DFT results

r2SCAN+rVV10 gives a single B adatom on Os(0001) a closest Os separation at the diffusion saddle point (lowest-barrier hop) of 1.98 Å, a height above the topmost atom of the clean surface at the saddle point of the lowest-barrier hop of 1.34 Å, a Bader partial charge at the lowest-barrier hop's transition state of 0.09 e and a magnitude of the adatom's Hirshfeld spin moment at the transition state of the lowest-barrier hop of 0.00 μ_B.